DFT results

crystal	space group	case	functional	density of states within about 0.2 eV of the Fermi energy [states/eV per atom]	max. atomic spin moment ms [Bohr magnetons]	maximum magnitude of the site-projected orbital moment [Bohr magnetons]
CePt2Zn3	P6/mmm	-1% biaxial strain in the (0001) plane	PBEsol+SOC	1.396	0.095	0.046